Simulation summary

| Formula | Symmetry | Method | Calculated energy gap [eV] |
|---|---|---|---|
| Cd6 S3 Te4 Zn1 | R3m, #160 | hybrid DFT (HSE06) | 0.91 |